Simulation summary

According to r²SCAN+rVV10, Ge–Sb–Te glass (28 at.% Ge, 9 at.% Sb and 63 at.% Te) (remark: a learned potential made the glass) has an isochoric specific heat capacity from harmonic phonons at 500 K of 0.221 J/(g K) and an isochoric specific heat capacity from harmonic phonons at 600 K of 0.222 J/(g K). At the r²SCAN+rVV10 level, SiBPOx glass (Si:B:P = 58:23:19) (remark: a learned potential made the glass) shows an isochoric specific heat capacity from harmonic phonons at 100 K of 0.276 J/(g K), an isochoric specific heat capacity from harmonic phonons at 150 K of 0.423 J/(g K), an isochoric specific heat capacity from harmonic phonons at 200 K of 0.551 J/(g K), an isochoric specific heat capacity from harmonic phonons at 250 K of 0.660 J/(g K), an isochoric specific heat capacity from harmonic phonons at 300 K of 0.754 J/(g K) and an isochoric specific heat capacity from harmonic phonons at 400 K of 0.901 J/(g K). At the r²SCAN+rVV10 level, SiKPOx glass (Si:K:P = 54:30:16) (remark: a learned potential made the glass) shows an isochoric specific heat capacity from harmonic phonons at 100 K of 0.327 J/(g K), an isochoric specific heat capacity from harmonic phonons at 150 K of 0.460 J/(g K), an isochoric specific heat capacity from harmonic phonons at 200 K of 0.567 J/(g K), an isochoric specific heat capacity from harmonic phonons at 250 K of 0.655 J/(g K), an isochoric specific heat capacity from harmonic phonons at 300 K of 0.729 J/(g K) and an isochoric specific heat capacity from harmonic phonons at 400 K of 0.840 J/(g K). According to r²SCAN+rVV10, Zn-Ga-In-O glass (cation ratio Zn:Ga:In = 38:35:27) (remark: a learned potential made the glass) has an isochoric specific heat capacity from harmonic phonons at 500 K of 0.515 J/(g K) and an isochoric specific heat capacity from harmonic phonons at 600 K of 0.530 J/(g K).